Simulation summary

When the recoil ejection of GeH from the surface of Si0.5Ge0.5(100), with OH on each dimer's Si and H on its Ge, on alternate sides of the row (kick along the outward normal to the group GeH as a whole, which has 3 Ge-Si bonds to the surface and whose Ge lies 2.14 Å below the highest atom, 1.22 nm² cell at 0 K) is calculated with DFT-r2SCAN, the mean germanium-silicon bond length to the surface before the kick is 2.42 angstrom, the r(Ge–H) within the group, before the kick is 1.55 angstrom and the initial net Bader charge of the group is -0.29 e.